First-principles data

According to DD-RSH-CAM, a neutral tellurium antisite on the selenium site (site 4 of 5) in Zn6Se5Te in Cm (cell size N_atoms = 36) has a computed largest energy gap near the Fermi level of 2.651 eV and a computed ε(lowest unoccupied) − ε(highest occupied) of 2.651 eV.